[PET-OMat-S (machine-learned potential)] C₂MoV₃ in P3̄m1: C44 = 68.99 GPa, maximum phonon frequency at Γ (simulation cell) = 753.2 cm^-1, mixing energy relative to CV₂ and CMo₂ in the P3̄m1 structure = -7.240 meV per atom, polycrystalline Poisson's ratio ν (Hill average) = 0.306, vL (polycrystal) = 7.206 km/s, polycrystalline shear wave velocity = 3.811 km/s
[PET-MAD-S 1.6+D3(BJ) (machine-learned potential)] HfRh₂Sb₂Zr in R3m: C44 = 63.00 GPa, polycrystalline Poisson's ratio ν (Hill average) = 0.305, vL (polycrystal) = 4.852 km/s, polycrystalline shear wave velocity = 2.568 km/s, θD from elastic constants = 313.2 K
[SevenNet-0 (machine-learned potential)] AlAsCaO in P6₃mc: C44 = 28.36 GPa, polycrystalline Poisson's ratio ν (Hill average) = 0.266, vL (polycrystal) = 5.268 km/s, polycrystalline shear wave velocity = 2.974 km/s, θD from elastic constants = 368.1 K
[PET-OMat-S (machine-learned potential)] ScCu2Ga3 in P6/mmm: C44 = 49.22 GPa, polycrystalline Poisson's ratio ν (Hill average) = 0.270, vL (polycrystal) = 4.901 km/s, polycrystalline shear wave velocity = 2.751 km/s, θD from elastic constants = 362.6 K
[PET-MAD-S 1.6 (machine-learned potential)] B₂In₂P₃Sb in R3m: C44 = 32.87 GPa, polycrystalline Poisson's ratio ν (Hill average) = 0.280, estimated Vickers hardness (empirical correlation) = 6.413 GPa, vL (polycrystal) = 5.372 km/s, polycrystalline shear wave velocity = 2.968 km/s, θD from elastic constants = 362.4 K
[optB88-vdW] MnPbRhTi in F4̄3m: C44 = 72.23 GPa, polycrystalline Poisson's ratio ν (Hill average) = 0.328, vL (polycrystal) = 4.847 km/s, polycrystalline shear wave velocity = 2.454 km/s, θD from elastic constants = 327.5 K
[DFT (PBEsol)] HgSe₂Zn in P3m1: C44 = 16.26 GPa, polycrystalline Poisson's ratio ν (Hill average) = 0.351, vL (polycrystal) = 3.415 km/s, polycrystalline shear wave velocity = 1.637 km/s, θD from elastic constants = 186.2 K
[PET-OMat-S (machine-learned potential)] CuGaZn₂ in P6₃/mmc: C44 = 16.62 GPa, polycrystalline Poisson's ratio ν (Hill average) = 0.368, vL (polycrystal) = 3.856 km/s, polycrystalline shear wave velocity = 1.760 km/s, θD from elastic constants = 238.9 K
[PET-OMat-S (machine-learned potential)] Ga₃La₂Mg in P4/mmm: C44 = 40.02 GPa, polycrystalline Poisson's ratio ν (Hill average) = 0.281
[DFT (PBEsol)] Al₆PSb₅ in P3m1: C44 = 23.84 GPa, polycrystalline Poisson's ratio ν (Hill average) = 0.278, estimated Vickers hardness (empirical correlation) = 4.473 GPa, vL (polycrystal) = 4.899 km/s, polycrystalline shear wave velocity = 2.715 km/s, θD from elastic constants = 297.9 K
[MACE-MPA-0 (machine-learned potential)] BaNiZn in P6₃/mmc: C44 = 20.32 GPa, polycrystalline Poisson's ratio ν (Hill average) = 0.309, vL (polycrystal) = 3.170 km/s, polycrystalline shear wave velocity = 1.667 km/s, θD from elastic constants = 189.0 K
[PET-OMat-S (machine-learned potential)] CInTiW in P6₃mc: C44 = 104.9 GPa, polycrystalline Poisson's ratio ν (Hill average) = 0.248, vL (polycrystal) = 5.246 km/s, polycrystalline shear wave velocity = 3.036 km/s, θD from elastic constants = 409.0 K
[PET-OMAD-S (machine-learned potential)] BiI₆InNa₂ in R3: C44 = 5.97 GPa, polycrystalline Poisson's ratio ν (Hill average) = 0.367, vL (polycrystal) = 2.011 km/s, polycrystalline shear wave velocity = 0.921 km/s, θD from elastic constants = 89.97 K
[PET-OMAD-S (machine-learned potential)] Al₂N₃Sc in I4̄m2: C44 = 78.98 GPa, polycrystalline Poisson's ratio ν (Hill average) = 0.321, vL (polycrystal) = 8.976 km/s, polycrystalline shear wave velocity = 4.606 km/s, θD from elastic constants = 677.6 K
[DFT (PBEsol)] Al₄AsInSb₄ in R3m: C44 = 24.48 GPa, polycrystalline Poisson's ratio ν (Hill average) = 0.283, estimated Vickers hardness (empirical correlation) = 4.080 GPa, vL (polycrystal) = 4.452 km/s, polycrystalline shear wave velocity = 2.448 km/s, θD from elastic constants = 264.7 K
[MACE-MPA-0+D3(BJ) (machine-learned potential)] SeTe₅Zn₆ in R3: C44 = 16.59 GPa, polycrystalline Poisson's ratio ν (Hill average) = 0.328, vL (polycrystal) = 3.774 km/s, polycrystalline shear wave velocity = 1.908 km/s, θD from elastic constants = 210.8 K